- Sr₂ZnTe₂F₂ (space group P-4m2, No. 115), under biaxial strain of +3.6% in the (100) plane: r2SCAN lowest zone-center optical phonon frequency (negative if imaginary) 57.99 1/cm, average high-frequency dielectric constant 5.130, isotropically averaged refractive index n(λ → ∞) 2.265
- Ni₆In₅Sn (space group R32, No. 155): HSE06 calculated E_gap 0.00 eV
- Ta₂Cu₂Si₂AsP (space group P4mm, No. 99): HISS+SOC average volume per atom 14.4 Å³ per atom
- MgPb₃SnS₅ (space group R3m, No. 160): PET-OMAD-S (machine-learned potential) B0 58 GPa